Calculations on YCu2Si2 [I4/mmm] with r²SCAN yield a percent a-axis strain at 1% volumetric strain of 0.35 and a percentage change in lattice constant c for a volume change of 1% of 0.29.
With r²SCAN, we obtain for AgZnAsO4 [I-4] a percent a-axis strain at 1% volumetric strain of -0.03 and a percentage change in lattice constant c for a volume change of 1% of 1.06.
Calculations on YAl [Cmcm] with r²SCAN yield a percent a-axis strain at 1% volumetric strain of 0.51, a per cent change in b-axis length for a unit-cell volume change of 1 per cent of 0.24 and a percentage change in lattice constant c for a volume change of 1% of 0.25.
Calculations on apatite-type SVAP with r²SCAN yield a percent a-axis strain at 1% volumetric strain of 0.39 and a percentage change in lattice constant c for a volume change of 1% of 0.23.
With r²SCAN, we obtain for WO3 (tungstic oxide) [P21/c] a percent a-axis strain at 1% volumetric strain of 0.17, a per cent change in b-axis length for a unit-cell volume change of 1 per cent of 0.48 and a percentage change in lattice constant c for a volume change of 1% of 0.34.
Calculations on BaMg2(AsO4)2 [R-3] with r²SCAN yield a percent a-axis strain at 1% volumetric strain of 0.09 and a percentage change in lattice constant c for a volume change of 1% of 0.81.
Calculations on Ti4V2O9 [Cc] with r²SCAN+U yield a percent a-axis strain at 1% volumetric strain of 0.32, a per cent change in b-axis length for a unit-cell volume change of 1 per cent of 0.32 and a percentage change in lattice constant c for a volume change of 1% of 0.37.
Calculations on LaPdIn2 [Cmcm] with r²SCAN yield a percent a-axis strain at 1% volumetric strain of 0.14, a per cent change in b-axis length for a unit-cell volume change of 1 per cent of 0.47 and a percentage change in lattice constant c for a volume change of 1% of 0.40.
With r²SCAN+U, we obtain for gillespite-type BaCrSi4O10 a percent a-axis strain at 1% volumetric strain of 0.15 and a percentage change in lattice constant c for a volume change of 1% of 0.70.
With r²SCAN+U, we obtain for SrW2O6 [C2/m] a percent a-axis strain at 1% volumetric strain of 0.17, a per cent change in b-axis length for a unit-cell volume change of 1 per cent of 0.11 and a percentage change in lattice constant c for a volume change of 1% of 0.72.
With r²SCAN+rVV10, we obtain for PtSe2 (platinum(IV) selenide) [R-3m] a percent a-axis strain at 1% volumetric strain of 0.03 and a percentage change in lattice constant c for a volume change of 1% of 0.94.
With r²SCAN, we obtain for Ba2InAlO5 [P63/mmc] a percent a-axis strain at 1% volumetric strain of 0.35 and a percentage change in lattice constant c for a volume change of 1% of 0.29.
With r²SCAN+rVV10, we obtain for Sr2As [I4/mmm] a percent a-axis strain at 1% volumetric strain of 0.41 and a percentage change in lattice constant c for a volume change of 1% of 0.18.
With r²SCAN, we obtain for Gd2S3-type yttrium(III) oxide a percent a-axis strain at 1% volumetric strain of 0.27, a per cent change in b-axis length for a unit-cell volume change of 1 per cent of 0.23 and a percentage change in lattice constant c for a volume change of 1% of 0.50.
With r²SCAN, we obtain for LaPt [Cmcm] a percent a-axis strain at 1% volumetric strain of 0.37, a per cent change in b-axis length for a unit-cell volume change of 1 per cent of 0.37 and a percentage change in lattice constant c for a volume change of 1% of 0.26.
Calculations on MgZrO3 [R3c] with r²SCAN yield a percent a-axis strain at 1% volumetric strain of 0.28 and a percentage change in lattice constant c for a volume change of 1% of 0.43.
With r²SCAN, we obtain for AuCrSe4 [P2/m] a percent a-axis strain at 1% volumetric strain of 0.39, a per cent change in b-axis length for a unit-cell volume change of 1 per cent of 0.15 and a percentage change in lattice constant c for a volume change of 1% of 0.46.
With r²SCAN+U, we obtain for MgNi2O4 [I41/a] a percent a-axis strain at 1% volumetric strain of 0.37 and a percentage change in lattice constant c for a volume change of 1% of 0.25.
Calculations on Y3Ni4B4C3 [I4/mmm] with r²SCAN yield a percent a-axis strain at 1% volumetric strain of 0.33 and a percentage change in lattice constant c for a volume change of 1% of 0.35.
With r²SCAN, we obtain for YOF [Pnma] a percent a-axis strain at 1% volumetric strain of 0.34, a per cent change in b-axis length for a unit-cell volume change of 1 per cent of 0.29 and a percentage change in lattice constant c for a volume change of 1% of 0.37.
With r²SCAN+U, we obtain for CsBa2Cr2F11 [I4/mmm] a percent a-axis strain at 1% volumetric strain of 0.49 and a percentage change in lattice constant c for a volume change of 1% of 0.02.
Calculations on C14 YMg2 [P63/mmc] with r²SCAN yield a percent a-axis strain at 1% volumetric strain of 0.33 and a percentage change in lattice constant c for a volume change of 1% of 0.33.
Calculations on β-vanadium oxysulfate with r²SCAN+U yield a percent a-axis strain at 1% volumetric strain of 0.20, a per cent change in b-axis length for a unit-cell volume change of 1 per cent of 0.11 and a percentage change in lattice constant c for a volume change of 1% of 0.69.
Calculations on ordered Ga0.2Al0.8Sb [Imm2] with r²SCAN+rVV10 yield a percent a-axis strain at 1% volumetric strain of 0.34, a per cent change in b-axis length for a unit-cell volume change of 1 per cent of 0.34 and a percentage change in lattice constant c for a volume change of 1% of 0.32.